DFT results

## m-hafnium oxide, Ca incorporated on the Hf sublattice complexed with Ca incorporated on the Hf sublattice
DFT-r2SCAN results
binding energy (Ca_{Hf}′′ + Ca_{Hf}′′ ⇌ (Ca_{Hf}-Ca_{Hf})′′′′, positive if bound): -0.75 eV